First-principles data

Within r2SCAN, an In atom (bonded to 6 O; 3.23 Å from the defect) at interstitial H (charge -1; as H on metal; nearest metals Zn at 1.7 Å, In at 2.1 Å, Zn at 2.9 Å, Ga at 3.0 Å and In at 3.2 Å) in InGaZnO$_4$ (amorphous) (remark: not checked against measurements; a learned potential made the glass; usually not the lowest form at this charge; includes a lasting rearrangement of the glass; without the cell's charged background, about 0.2 eV higher per unit of positive charge; with the core hole its sign may differ) is found to have an In 1s binding energy shift in the initial-state approximation, relative to the In mean in the pristine film of 0.47 eV and an initial-state contribution to the In 1s binding energy shift, referenced to the same atom with no defect present of 0.09 eV.